Calculated properties

An N atom (bonded to 2 C, and to Si of the surface) of intact adsorbed 1,2,4-triazole on F-terminated amorphous SiO2 (4.1 F nm⁻²) (coverage 0.69 per nm²) was studied in PBEsol ΔSCF on r2SCAN+rVV10 geometries (remark: not checked against measurements; one small patch, and a learned potential made the glass; the surface is metastable, as it has a lower form), where its core-level N 1s binding-energy shift (relative to N bonded to 2 C in gaseous triazole) equals 1.43 eV.
Within RPBE//r2SCAN+rVV10, the removal of one surface atom as AuF3(g) on Au(111) + 4.6 F/nm² (adsorbed on the bare surface) (0.87 nm² cell) (remark: not checked against measurements; an upper bound) is found to have a minimum removal energy over the sites sampled, any ligands coming from the surface of 1.75 eV.
Within dielectric-dependent range-separated hybrid r2SCAN, Ta on W's site in free-standing monolayer WSe2 (2H) under 4% biaxial tension (remark: such values missed their lab check) is found to have an acceptor ionization energy (-/0) of 0.82 eV, a charge-state transition level (-/0) under the CBM of 1.13 eV and a (0/-1) transition level referenced to vacuum of -5.02 eV.
a V_O–N pair near the SiO2/GaN heterointerface on the polar faces (0.7 Å into the amorphous SiO2 from interface 1, the Ga face, (0001), of GaN against SiO2) was studied in HISS (remark: one site in one model; not checked against measurements), where its detachment energy of nitrogen as a free atom, with the charge state staying at +1 equals 4.29 eV, its detachment energy of nitrogen as a free atom, with the charge state staying at 0 equals 5.08 eV, its detachment energy of nitrogen as a free atom, with the charge state staying at -1 equals 6.49 eV, its binding energy relative to an isolated N atom (positive if bound) with the Fermi level at the valence band maximum of GaN equals 1.79 eV, its Eb vs. free N atom (EF = Ev + Eg/2 in GaN, > 0 if bound) equals 4.68 eV and its N removal energy referenced to the free atom at EF = Ev + Eg of GaN (positive if bound) equals 6.49 eV.
Ag on the Zn site next to a vacant O site in wurtzite ZnO (space group P63mc) (net spin 0 μB at charge +1 and 1 μB at charge 0) was studied in HSE06 (remark: one charge is never the lowest (negative U); such values missed their lab check), where its Franck–Condon relaxation energy in charge state +1 after a vertical transition from charge state 0 equals 0.99 eV, its S (q = +1, from the q = 0 geometry) equals 70, its effective phonon energy at charge +1, +1/0 configuration coordinate equals 12 meV, its effective phonon energy at charge 0, +1/0 configuration coordinate equals 17 meV and its PL band width W(0 K) for hole capture by the 0 state equals 0.36 eV.
Within HSE06, Al2O3/GaN(0001) interface with a nearby nitrogen vacancy (0.9 Å into the GaN from interface 2, the N face, (000-1), of GaN against Al2O3) (remark: one site in one model; one charge is only metastable; includes a wider rearrangement of the stack; this method missed its lab check) is found to have an E(+1/0) − EV, with EV of GaN of 3.84 eV.
An H atom (of a hydroxyl; nearest O at 0.970 and 2.46 Å; its O has Zn at 2.01 Å (which has 4 O), In at 2.27 Å (5 O), In at 2.62 Å (7 O)) at interstitial H (charge +1; as a hydroxyl; nearest metals Zn at 2.4 Å, In at 2.7 Å, In at 2.8 Å, Zn at 2.9 Å and Ga at 3.2 Å) in amorphous In-Ga-Zn oxide (In:Ga:Zn = 1:4:1) was studied in HSE06 on r2SCAN geometries (remark: such values missed their lab check, which had only other elements; a learned potential made the glass), where its ²H QCC (C_Q) equals 0.294 MHz and its asymmetry ηQ of the quadrupole coupling tensor equals 0.02.
The recoil ejection of Cl from the surface of HCl-treated Si(111) (starting termination of one H per top Si, uptake of 2.6 HCl per nm²) (kick along the outward normal to the Cl atom, which has 1 Cl-Si bond to the surface and is outermost, 1.15 nm² cell at 0 K, one trajectory after a recoil of 3.997 eV, the departing fragment being the kicked atoms with any ligands that hung on them, less any that have broken away) was studied in r2SCAN molecular dynamics, where its kinetic energy associated with the fragment's normal velocity at 281.07 fs equals 0.28 eV.